Calculated properties

Compound	Symmetry	System	Method	Remark	Result
CuGaSO	R3m, No. 160	-	DFT-PBEsol	-	G_H 18.70 GPa; Young's modulus (Voigt–Reuss–Hill average) 52.91 GPa; single-crystal elastic constant C11 116.7 GPa; single-crystal elastic constant C12 71.79 GPa; single-crystal elastic constant C13 74.70 GPa; single-crystal elastic constant C33 354.0 GPa
FeCl2F6	R-3, No. 148	-	DFT (LDA)	-	DOS spin polarization near E_F 92.00 %; maximum local spin moment 2.152 Bohr magnetons
WSiC2	P63mc, No. 186	-	DFT-r2SCAN	-	V/N 11.7 Å³ per atom
Ni4Ti	R-3m, No. 166	-	DFT-HSE06	doubtful: the cell isn't fully relaxed	calculated bandgap 0.00 eV
InCdCsCl6	P312, No. 149	-	DFT-HSE06	-	calculated bandgap 5.12 eV
Ni2Sc3Si4	C2/m, No. 12	-	SevenNet-l3i5 (machine-learned potential)	-	V/N 15.5 Å³ per atom
PbGe7	P-4m2	-	PET-OMat-S (machine-learned potential)	-	V/N 26.2 Å³ per atom
Mg2SiGeP2As2	C2, No. 5	C2 ordering, 67% unlike pairs	optB86b-vdW	-	calculated bandgap 1.32 eV
SnZrSe2Te2	P-3m1, No. 164	-	r2SCAN+D3(BJ)	-	calculated bandgap 0.00 eV
CO2	Cmce, No. 64	at a pressure of 2 GPa	rVV10	-	hole effective mass m_h* harmonically averaged over directions 2.375 m₀
C6H9N3S2	P21, No. 4	biaxially strained by -1.2% in the (001) plane	r2SCAN+D3(BJ)	-	largest S–ligand distance in the first coordination shell 1.675 Å; strain along the (001) plane normal 0.151 %
BiSn2Ni3	Cmcm, No. 63	-	DFT-HSE06	-	mean density of states in a window of roughly ±0.4 eV centred on E_F 0.355 states/eV per atom